According to ωB97M-V//ωB97X-D3(BJ), the gas-phase dissociation Zn(allyl)Me⁺ → Zn(allyl) + CH3⁺ (remark: not checked against measurements) has a dissociation energy at 0 K of 4.97 eV.
According to r2SCAN with half a core hole, an O atom (neighbours Ga at 1.85 Å (which has 4 O), Ga at 1.89 Å (4 O), Zn at 1.93 Å (4 O)) in InGaZnO$_4$ (amorphous) (defect-free, quenched sample 5, 1 eV broadening, energy scale calibrated to ZnO's measured peak) (remark: such values missed their lab check; a learned potential made the glass) has an onset of the O K-edge absorption (where the cross-section reaches 0.25 Mb) of 532.78 eV, a centroid of the O K-edge absorption (over 528 to 548 eV) of 538.81 eV and a peak energy of the O K-edge absorption (the only peak) of 535.9 eV.
According to HSE06 hybrid DFT, a-Ga-Zn-O (Ga:Zn = 1:5) containing an H_i defect (remark: a learned potential made the glass; the activation energy is too high, to judge by measurements) has a standard deviation over samples of the long-range migration barrier from the deepest site (charge +1) of 0.19 eV.
According to DFT (PBEsol), the nonpolar orthorhombic Pbcn polymorph of Hf$_{0.5}$Zr$_{0.5}$O$_2$ at an Ti cation fraction of 12.5% (stress-free, one quasi-random Hf14Zr14Ti4O64 cell) (remark: not checked against measurements) has a shortest edge of the pseudocubic cell of 4.903 Å, a middle edge of the pseudocubic cell of 5.153 Å and a longest edge of the pseudocubic cell of 5.651 Å.
According to scalar-relativistic r2SCAN, the Mn–Ta pair (neutral atoms, isolated) (lowest electronic state found) has a highest occupied orbital energy (0.7 Å apart) of -2.80 eV, a highest occupied orbital energy (0.8 Å apart) of -3.55 eV, a highest occupied orbital energy (0.9 Å apart) of -3.69 eV, a highest occupied orbital energy (1 Å apart) of -3.72 eV, a highest occupied orbital energy (1.1 Å apart) of -3.77 eV and a highest occupied orbital energy (1.2 Å apart) of -3.82 eV.
At the HSE06 hybrid DFT level, the B$_{Ga}$–v$_{Ga}$ complex in hexagonal GaN (charge -1, spin 1, about C1 symmetry, nucleus: Ga with 4 N at 1.92 to 1.99 Å, 3.62 Å from the atom with the most spin) (remark: the isotropic part lacks core polarization) shows an isotropic ⁶⁹Ga hyperfine coupling a of -54.0 MHz and an axial ⁶⁹Ga hyperfine coupling b (A∥ = a + 2b) of 0.58 MHz.
According to harmonic transition-state theory on rev-vdW-DF2, the reaction HCHO* → CH2* + O* on Ni-terminated δ-Ni2Si(100) (axes b < a < c) (remark: this method missed its lab check on barriers) has a log10 of the forward rate constant in s⁻¹ (200 °C) of 6.3, a log10 of the forward rate constant in s⁻¹ (300 °C) of 7.5, a log10 of the forward rate constant in s⁻¹ (400 °C) of 8.3, a log10 of the backward rate constant in s⁻¹ (300 °C, per site at unit coverages) of 2.9 and a log10 of the reaction probability per collision from the gas (300 °C) of -0.6.
According to HSE06 on r2SCAN+rVV10 geometries, wurtzite GaN with 2.08% Be on the cation sublattice and 2.08% O on the anion sublattice (stress-free, one quasi-random Ga47BeN47O cell, lowest unconstrained path found for polarization reversal in 48 formula units) (remark: not checked against measurements) has a switching barrier of 110.1 meV per formula unit.
According to harmonic transition-state theory on rev-vdW-DF2, Al(acac)* → Al* + acac* on the Ru(10-15) surface (acac: acetylacetonate) (remark: this method missed its lab check on barriers; the barrier may be too low, as DFT didn't follow the whole path) has a log10 of the forward rate constant in s⁻¹ (200 °C) of 0.9, a log10 of the forward rate constant in s⁻¹ (300 °C) of 3.0, a log10 of the forward rate constant in s⁻¹ (400 °C) of 4.5 and a log10 of the backward rate constant in s⁻¹ (300 °C, per site at unit coverages) of 6.2.
At the ωB97M-V//PBE0-D3(BJ) level, the gas-phase reaction InCl2(OEt) → InCl(OEt) + Cl (remark: not checked against measurements) shows a bond dissociation enthalpy at 298 K of 367.3 kJ/mol, a Gibbs energy of reaction at 298 K and 1 bar of 327 kJ/mol, a Gibbs energy of reaction at 500 K and 1 bar of 299 kJ/mol and a Gibbs energy of reaction at 700 K and 1 bar of 270 kJ/mol.
At the r2SCAN+rVV10 level, pyridine adsorbed on hydroxylated α-Al2O3(0001), with 15.3 bridging OH per nm² (coverage 0.73 per nm², intact) shows a net Bader charge on the adsorbate of 0.03 e and a vacuum level shift on adsorption of -0.12 eV.
At the r2SCAN+rVV10 level, polar orthorhombic (Pca21) Hf0.5Zr0.5O2 (clamped to the polar phase's (001) plane at +1% biaxial strain, in its own lowest orientation, one quasi-random Hf16Zr16O64 cell) shows a mean Bader charge of Hf of 2.73 e, a mean Bader charge of Zr of 2.69 e and a mean Bader charge of O of -1.36 e.
According to r2SCAN+rVV10, SiCl$_4$ adsorbed on GaAs(110) carrying a single OH on every top-layer Ga and a single H on every top-layer As (coverage 0.74 per nm², intact) (remark: the surface is metastable, as it has a lower form; at best metastable, as a reacted form is lower in r2SCAN+rVV10) has a net Bader charge on the adsorbate of 0.01 e and a vacuum level shift on adsorption of 0.55 eV.
At the ωB97M-V//r2SCAN+rVV10 level, (cyclopentadienyl)tris(dimethylamido)hafnium adsorbed on a full inhibitor layer of trichloro(propyl)silane (bound by Si(nPr)Cl3 + H* → SiC3H7Cl2* + HCl; 2.5 per nm²) on amorphous HfO$_2$ film surface with an areal OH density of 6.7/nm² (1.19 nm² cell) (remark: not checked against measurements; one patch of a glass that a learned potential made) shows a molecular adsorption energy (negative if bound) of -0.94 eV.
At the r2SCAN on HSE06 geometries level, a vacancy of Hf in HfSiO4 [I41/amd] (charge +1, spin 1/2, about C1 symmetry, nucleus: O with 1 Si at 1.60 Å and 2 Hf at 2.14 to 2.29 Å, 2.76 Å from the atom with the most spin) (remark: the state is in doubt; in a test radical the isotropic part was over 25% off the all-electron value) shows an isotropic ¹⁷O hyperfine coupling a of -3.53 MHz and an axial ¹⁷O hyperfine coupling b (A∥ = a + 2b) of -6.57 MHz.
At the r2SCAN on HSE06 geometries level, C on O's site next to Mg on Si's site in alpha-quartz SiO2 [P3221] (charge 0, spin 1, about C1 symmetry, nucleus: O with 2 Si at 1.62 Å, 2.97 Å from the atom with the most spin) (remark: the ground state is unsure) shows a quadrupole coupling eQVzz/h of ¹⁷O of -5.72 MHz and a net spin on the atom (in its Voronoi cell) of 0.016 electrons.